Calculated properties

| Crystal | Symmetry | Functional | Remark | Result |
|---|---|---|---|---|
| Si2CN4 | Aea2, #41 | r2SCAN | signs depend on the cell's orientation | second-harmonic coefficient (d32) 1.02 pm/V; second-harmonic coefficient (d31) 0.49 pm/V; second-harmonic coefficient (d33) -0.34 pm/V |
| AlMg2AgS4 | I-42m, #121 | r2SCAN | signs depend on the cell's orientation | second-harmonic coefficient (d14) -1.54 pm/V |
| GaGeAsSe | P3m1, #156 | r2SCAN | signs depend on the cell's orientation | second-harmonic coefficient (d33) 23.5 pm/V; second-harmonic coefficient (d31) 22.6 pm/V; second-harmonic coefficient (d22) 17.1 pm/V |
| SrK2P4O12 | I-4, #82 | r2SCAN | signs depend on the cell's orientation | second-harmonic coefficient (d31) 0.23 pm/V; second-harmonic coefficient (d14) -0.04 pm/V |
| Al2CaSrSi2N6 | P1, #1 | r2SCAN | signs depend on the cell's orientation | second-harmonic coefficient (d23) -0.33 pm/V; second-harmonic coefficient (d32) 0.13 pm/V; second-harmonic coefficient (d14) -0.11 pm/V; second-harmonic coefficient (d33) -0.03 pm/V |
| AlYSr2S5 | Cmc2_1, #36 | r2SCAN | signs depend on the cell's orientation | second-harmonic coefficient (d32) 3.30 pm/V; second-harmonic coefficient (d31) -2.76 pm/V; second-harmonic coefficient (d33) 1.67 pm/V |
| BeHgTe2 | Pna2_1, #33 | r2SCAN | signs depend on the cell's orientation | second-harmonic coefficient (d33) -120 pm/V; second-harmonic coefficient (d32) 51.9 pm/V; second-harmonic coefficient (d31) 36.9 pm/V |
| In3BiSr2O8 | R3m, #160 | r2SCAN | signs depend on the cell's orientation | second-harmonic coefficient (d33) 10.5 pm/V; second-harmonic coefficient (d31) 1.66 pm/V; second-harmonic coefficient (d22) 1.05 pm/V |